Relaxed structures from a DFT study of interstitial O near the interface of SiO2 on 4H-SiC(1-100)

They can include metastable forms and reference structures, such as a clean host or a free molecule. Learned potentials proposed many of the starting structures, and made any amorphous part.

A periodic cell (C160H8O139Si224, charge -1, net moment 1 μB), relaxed in HSE06:
531
Lattice="12.3112 10.0772 0 -12.3112 10.0772 0 -0.1149 0.7693 25.09" pbc="T T T"
Si -4.695 5.162 0.202
Si 4.529 5.28 0.197
C -4.515 7.055 0.181
C 7.776 7.069 0.21
C 4.612 7.19 0.172
H -9.299 9.959 0.198
H 3.032 10.02 0.199
Si -4.683 15.246 0.205
Si 1.476 5.289 0.329
C 1.492 7.178 0.254
Si 4.503 15.236 0.308
C 1.49 17.247 0.284
Si -1.577 5.135 0.368
C -1.563 7.026 0.361
Si -1.564 15.209 0.387
Si 1.479 15.348 0.353
C -1.561 17.1 0.388
C -7.79 6.936 0.633
Si -6.21 7.847 0.616
C -6.186 9.718 1.042
Si 3.027 2.782 1.134
C -3.164 4.528 1.15
Si 3.057 7.754 1.146
Si 6.172 7.764 1.07
C 6.097 14.596 1.089
C -6.233 14.684 1.086
Si -0.019 2.642 1.18
C -0.015 4.529 1.184
C 3.032 4.676 1.198
Si -9.3 7.728 1.245
Si -3.109 7.747 1.191
Si -0.037 7.747 1.195
Si 9.221 7.747 1.216
C -9.281 9.604 1.235
C -3.135 9.649 1.176
C -0.088 9.623 1.212
C 3.039 9.619 1.222
C 6.171 9.642 1.187
C 9.195 9.64 1.21
Si -0.025 12.711 1.19
Si 6.109 12.741 1.174
Si -6.198 12.808 1.181
Si 3 12.811 1.159
C -3.163 14.614 1.156
C -0.018 14.599 1.209
Si -0.031 17.824 1.212
C -0.08 19.705 1.226
Si -3.128 2.687 1.251
Si -3.128 12.768 1.253
C 2.985 14.667 1.252
C 1.529 2.08 2.044
Si -7.715 10.272 2.001
Si -4.69 10.254 2.05
Si 4.592 10.266 2.044
C -7.758 12.182 2.004
C 4.548 12.155 2.025
C -1.568 2.072 2.093
Si 1.485 10.248 2.064
Si -10.815 10.261 2.067
Si -1.607 10.252 2.104
Si 7.669 10.253 2.116
Si 10.723 10.255 2.122
C -1.575 12.147 2.097
C 1.508 12.128 2.063
C 7.642 12.138 2.095
C -4.677 12.162 2.09
Si -3.138 5.209 2.925
Si 6.111 5.226 2.897
Si -6.199 5.25 2.883
C -6.163 7.115 2.875
C -3.102 7.103 2.948
C 3.054 7.132 2.933
C 6.151 7.119 2.873
Si -3.135 15.282 2.936
Si -0.033 5.194 2.957
Si 3.044 5.245 2.961
C -0.027 7.093 2.954
Si -0.034 15.267 2.977
Si 3.03 15.307 2.989
C -3.105 17.178 2.967
C -0.035 17.169 2.974
C 3.011 17.193 3.016
Si -1.573 2.7 3.847
Si 1.512 2.7 3.824
C -4.667 4.586 3.814
C -1.585 4.585 3.825
C 1.509 4.59 3.85
C 4.584 4.597 3.816
Si -7.683 7.73 3.773
Si -4.679 7.721 3.786
Si -1.574 7.722 3.837
Si 1.509 7.736 3.834
Si 4.603 7.748 3.796
Si 7.664 7.731 3.828
C -10.821 9.629 3.846
C -7.716 9.634 3.793
C -4.66 9.619 3.821
C 1.494 9.62 3.839
C 4.592 9.631 3.822
Si -7.742 12.78 3.799
Si -4.661 12.775 3.842
Si 1.503 12.769 3.836
Si 4.569 12.783 3.808
Si 7.651 12.783 3.842
C -4.671 14.667 3.819
C -1.592 14.659 3.837
C 4.585 14.667 3.819
C -1.585 9.611 3.858
C 7.668 9.614 3.869
C 10.732 9.614 3.876
Si -1.576 12.771 3.852
C 1.494 14.655 3.877
Si -1.569 17.802 3.856
Si 1.493 17.815 3.876
Si -0.035 0.181 4.737
C -0.032 2.078 4.719
Si -3.127 10.249 4.719
Si -9.258 10.251 4.694
Si -6.193 10.253 4.694
Si -0.043 10.251 4.727
Si 3.042 10.255 4.706
Si 6.122 10.26 4.718
Si 9.201 10.256 4.748
C -3.117 12.149 4.729
C -0.039 12.146 4.726
C 3.04 12.148 4.71
C -9.268 12.151 4.702
C -6.204 12.152 4.694
C 6.11 12.15 4.699
C 9.199 12.15 4.729
Si -4.654 5.23 5.583
Si -1.578 5.222 5.598
Si 1.502 5.22 5.62
Si 4.585 5.221 5.589
C -7.72 7.123 5.588
C -4.637 7.119 5.593
C -1.567 7.11 5.613
C 1.51 7.113 5.616
C 4.596 7.118 5.582
C 7.665 7.112 5.603
Si -4.656 15.298 5.596
Si -1.581 15.296 5.61
Si 1.495 15.296 5.638
Si 4.587 15.306 5.584
C -1.573 17.187 5.628
C 1.492 17.19 5.65
Si -0.039 2.703 6.486
C -3.109 4.592 6.485
C -0.046 4.592 6.501
C 3.049 4.59 6.498
Si -6.178 7.739 6.465
Si -3.11 7.739 6.486
Si -0.036 7.736 6.502
Si 3.055 7.737 6.485
Si 6.13 7.741 6.479
C -9.267 9.627 6.479
C -6.183 9.629 6.474
C -3.106 9.628 6.496
C -0.037 9.624 6.501
C 3.042 9.625 6.485
C 6.128 9.627 6.488
C 9.209 9.627 6.515
Si -9.272 12.776 6.468
Si -6.193 12.775 6.456
Si -3.108 12.776 6.495
Si -0.043 12.778 6.491
Si 3.038 12.78 6.473
Si 6.121 12.782 6.459
Si 9.205 12.782 6.494
C -6.196 14.664 6.47
C -3.113 14.666 6.493
C -0.054 14.666 6.514
C 3.049 14.669 6.503
C 6.119 14.667 6.467
Si -3.109 17.816 6.501
Si -0.043 17.815 6.524
Si 3.057 17.813 6.489
C -0.038 19.704 6.511
Si -7.724 10.254 7.346
C -7.727 12.151 7.324
C 4.585 12.152 7.326
C -1.565 2.085 7.398
C 1.493 2.076 7.356
Si -10.806 10.258 7.373
Si -4.646 10.259 7.361
Si -1.569 10.262 7.388
Si 1.5 10.258 7.372
Si 4.585 10.258 7.353
Si 7.667 10.262 7.374
Si 10.746 10.264 7.401
C -4.654 12.153 7.353
C -1.568 12.16 7.401
C 1.491 12.152 7.359
C 7.66 12.154 7.354
C -6.167 7.116 8.241
C 6.142 7.113 8.248
Si -6.193 15.299 8.233
Si 6.121 15.302 8.227
Si -3.104 5.228 8.257
Si -0.053 5.223 8.278
Si 3.05 5.219 8.28
C -3.1 7.121 8.267
C -0.039 7.115 8.287
C 3.06 7.114 8.273
Si -3.107 15.302 8.267
Si -0.057 15.3 8.29
Si 3.051 15.299 8.282
C -3.105 17.195 8.278
C -0.048 17.193 8.306
C 3.057 17.193 8.279
Si 1.484 2.695 9.12
C -4.657 4.594 9.091
C 1.486 4.586 9.146
Si -7.689 7.73 9.134
Si -4.637 7.747 9.141
Si 1.51 7.741 9.148
Si 4.62 7.73 9.14
C -7.717 9.615 9.115
C -4.632 9.633 9.137
C 4.594 9.614 9.118
C 7.678 9.632 9.146
Si -7.721 12.779 9.071
Si -4.652 12.783 9.115
Si 1.483 12.773 9.122
Si 4.591 12.782 9.073
Si 7.661 12.785 9.115
C -4.66 14.67 9.097
Si -1.563 2.713 9.18
C -1.586 4.604 9.208
C 4.605 4.592 9.165
Si -1.582 7.747 9.177
Si 7.671 7.747 9.154
C -10.813 9.628 9.155
C -1.557 9.636 9.17
C 1.498 9.627 9.151
C 10.752 9.636 9.18
Si -1.564 12.788 9.183
C -1.59 14.68 9.218
C 1.485 14.663 9.15
C 4.608 14.67 9.164
Si -1.588 17.824 9.193
Si 1.51 17.818 9.155
C -9.261 12.122 9.902
C -6.205 12.146 9.949
C 3.05 12.122 9.903
Si -9.252 10.226 10
Si 3.058 10.226 9.997
Si -6.184 10.263 9.98
Si -3.096 10.274 10.035
Si 6.126 10.264 9.986
Si 9.213 10.274 10.044
C 6.107 12.146 9.95
C -3.12 12.156 10.014
C 9.192 12.156 10.013
C -0.017 2.097 10.101
Si -0.025 10.269 10.076
C -0.017 12.173 10.104
Si -0.026 20.347 10.08
Si -4.662 5.236 10.831
Si -4.665 15.312 10.839
Si 1.48 5.236 10.908
C -7.644 7.115 10.92
C -4.63 7.136 10.925
C 1.516 7.126 10.927
C 4.666 7.114 10.926
C 7.678 7.134 10.939
Si 1.48 15.312 10.912
C 1.516 17.203 10.933
Si 4.647 5.221 10.972
Si -1.595 5.259 11.008
C -1.599 7.152 10.984
Si -1.598 15.334 11.019
Si 4.649 15.298 10.968
C -1.606 17.228 11.001
Si -9.276 12.781 11.593
Si 3.035 12.777 11.596
C 3.033 4.591 11.731
C -6.173 9.681 11.747
Si -6.245 12.754 11.697
Si 6.067 12.755 11.697
C 3.035 14.662 11.728
C -3.191 4.567 11.769
Si 3.109 7.697 11.762
Si -6.134 7.807 11.816
Si -0.032 7.761 11.801
Si 6.173 7.807 11.829
C -9.239 9.57 11.787
C 3.076 9.569 11.778
C -3.086 9.699 11.826
C 6.138 9.68 11.752
C 9.22 9.699 11.835
Si -3.104 12.764 11.781
Si 9.208 12.766 11.778
C -6.106 14.626 11.847
C -3.194 14.643 11.778
C 6.209 14.627 11.842
Si -0.032 17.84 11.809
Si 3.112 17.773 11.762
Si -0.015 2.757 11.91
C -0.048 4.651 11.918
Si -3.135 7.823 11.854
C -0.014 9.626 11.875
Si -0.013 12.831 11.914
C -0.046 14.727 11.924
Si -3.142 17.899 11.876
C -0.022 19.706 11.88
C 1.614 2.063 12.633
Si -7.719 10.283 12.636
Si 4.591 10.282 12.634
C 1.615 12.132 12.641
C -7.799 12.173 12.573
C -4.709 12.201 12.621
C 4.514 12.17 12.575
C 7.603 12.203 12.62
C -1.577 2.094 12.701
Si -10.745 10.238 12.671
Si 1.577 10.227 12.672
Si -4.661 10.335 12.65
Si 7.646 10.338 12.658
C -1.577 12.169 12.7
Si -1.542 10.298 12.777
Si 10.76 10.301 12.786
O -3.612 4.941 13.123
O -3.618 15.02 13.131
O 3.277 6.928 13.216
O 3.296 16.992 13.206
O -0.081 7.101 13.302
O -0.073 17.18 13.309
Si 2.985 5.339 13.432
O -5.921 7.508 13.443
Si 2.993 15.408 13.427
O 6.38 7.517 13.461
O -3.332 7.569 13.483
Si -5.158 14.521 13.505
Si 7.159 14.523 13.497
O -3.349 17.654 13.509
Si 0.08 5.506 13.603
Si 0.088 15.585 13.608
H -1.646 2.485 13.724
H -1.645 12.554 13.725
O 2.12 2.537 13.915
O 2.123 12.605 13.922
O -4.998 12.91 13.861
O 7.315 12.914 13.859
H -7.677 9.836 14.042
H 4.629 9.832 14.04
Si -8.552 12.864 14.102
Si 3.763 12.856 14.106
O 1.562 5.255 14.177
O -4.695 9.73 14.164
O 1.769 9.733 14.204
O 7.603 9.742 14.176
O -10.605 9.782 14.216
O 1.571 15.328 14.176
O 3.997 4.41 14.307
Si -4.645 8.103 14.305
Si 7.65 8.117 14.332
O 4.005 14.479 14.303
O -1.447 9.859 14.355
O 10.818 9.86 14.366
O -5.656 5.125 14.834
O -0.913 5.08 14.801
O -5.672 15.194 14.844
O -0.904 15.165 14.808
O -8.113 12.171 15.466
O 4.198 12.172 15.476
O 2.791 17.861 15.632
Si 1.759 19.115 15.641
O 2.846 7.765 15.737
Si 1.821 9.027 15.65
O -4.626 7.83 15.894
O 7.648 7.86 15.93
Si -1.072 9.427 15.874
Si -1.129 19.522 15.893
O 0.299 8.562 15.951
O 0.237 18.644 15.954
Si 6.112 15.26 16.347
Si -0.968 4.692 16.369
O -7.256 6.409 16.385
Si -0.948 14.766 16.373
Si -6.182 15.238 16.371
O -1.301 3.113 16.476
O 5.111 6.419 16.463
O -2.274 8.611 16.536
O -1.268 13.181 16.459
O -2.352 18.768 16.595
Si -8.344 7.534 16.728
O 2.347 10.122 16.733
Si 4.033 7.545 16.83
O -10.011 10.098 16.753
O -0.802 10.7 16.817
O 11.486 10.717 16.823
Si -8.101 12.913 16.903
Si 4.225 12.93 16.905
O 5.511 13.878 16.93
O -7.67 9.014 16.998
O -6.82 13.871 16.95
O 2.956 3.832 17.102
O 0.459 4.927 17.139
O -2.178 5.478 17.072
O 4.679 9.04 17.087
O 2.983 13.939 17.112
O 0.475 15.006 17.145
O -2.153 15.547 17.09
O -4.894 5.325 17.237
Si -3.736 8.372 17.17
Si 8.512 8.381 17.24
O -4.853 15.334 17.233
Si -0.635 2.054 17.499
Si -0.589 12.123 17.476
O 0.918 2.427 17.734
Si -8.672 10.132 17.68
Si 3.648 10.167 17.708
O 0.965 12.505 17.702
Si 1.535 3.92 17.845
O -4.365 9.741 17.816
Si 1.558 14.007 17.849
O -8.09 11.632 17.897
O 4.238 11.663 17.917
Si -3.512 5.572 17.981
O 7.816 9.668 17.992
Si -3.49 15.629 17.996
O 3.151 17.199 18.07
O 3.3 7.133 18.218
O -3.62 7.184 18.303
O -3.634 17.234 18.322
O -1.23 12.27 18.941
O -1.296 2.178 18.959
O -3.434 4.401 19.112
O -8.999 9.551 19.154
O 3.241 9.623 19.178
O -3.394 14.487 19.152
O 1.823 4.332 19.377
Si -8.88 7.95 19.436
Si -4.174 10.264 19.37
O 1.833 14.412 19.386
Si 8.056 10.239 19.531
Si 3.393 8.048 19.554
O -2.619 9.843 19.584
O -7.327 7.551 19.743
O 9.626 9.812 19.666
O -4.347 11.907 19.707
O 7.907 11.905 19.802
O 4.875 7.81 20.134
O -5.181 9.297 20.214
O -0.525 8.231 20.317
Si -3.721 13.363 20.302
Si 8.524 13.412 20.312
O 2.24 17.671 20.448
O -0.475 18.35 20.416
O 2.155 7.647 20.479
O 7.051 9.349 20.501
Si -0.998 12.294 20.545
Si -1.068 2.243 20.563
Si -1.566 9.424 20.731
Si -6.248 8.196 20.782
Si -1.585 19.501 20.79
Si 1.218 4.377 20.875
Si 1.246 14.465 20.893
O 0.171 3.158 21.026
O 0.436 5.793 21.029
O 0.206 13.238 21.04
O -2.44 2.907 21.109
Si 0.672 7.394 21.057
Si 6.144 8.098 21.087
O -0.727 10.78 21.055
O 11.5 10.816 21.108
O -2.385 12.908 21.097
O 0.477 15.892 21.061
Si 0.762 17.49 21.084
O 6.962 6.705 21.263
O 7.701 14.405 21.35
O -4.516 14.279 21.422
O -5.529 6.903 21.467
O -7.291 9.092 21.628
O -2.543 8.984 21.926
O 2.438 4.167 21.953
O 9.738 8.952 21.966
O 2.461 14.247 21.974
Si -4.579 5.762 22.169
Si -4.497 15.734 22.177
O -3.095 6.465 22.261
O -3.051 16.495 22.366
O 5.492 8.36 22.536
O 0.659 7.922 22.566
O 0.867 18.022 22.588
Si -2.866 7.889 23.043
O 2.944 8.984 23.149
Si -7.687 9.525 23.108
Si -2.897 17.953 23.091
O -9.246 9.187 23.363
O -7.354 11.095 23.406
Si 2.743 4.515 23.508
Si 2.742 14.577 23.54
Si 4.481 8.933 23.637
O -4.969 5.468 23.721
Si 1.413 8.8 23.67
O -11.539 10.312 23.73
O 0.771 10.307 23.715
O -4.987 15.56 23.724
Si 1.521 18.929 23.731
O 4.091 5.424 23.776
O 4.976 10.492 23.765
O -4.649 11.056 23.827
O 4.086 15.474 23.841
O 1.457 5.426 23.918
O -4.193 8.214 23.918
O 8.043 8.235 23.931
O -1.814 10.94 23.908
O 10.491 10.926 23.93
O 7.651 10.961 23.893
O 1.447 15.478 23.944
H -1.657 5.481 24.047
O -1.59 8.07 24.038
O -6.636 8.781 24.029
H -1.629 15.558 24.068
O -1.617 18.16 24.068
Si -6.14 11.376 24.459
Si -0.334 1.028 24.604
O 2.848 3.27 24.578
Si -0.334 11.107 24.591
Si 6.179 11.185 24.588
Si -3.24 11.294 24.608
Si 9.07 11.271 24.639
O 2.837 13.311 24.595
O -0.106 2.646 24.794
O -0.101 12.722 24.799
O 5.968 12.786 24.778
O -3.197 12.911 24.842
O 9.082 12.889 24.843
O -6.244 12.974 24.758
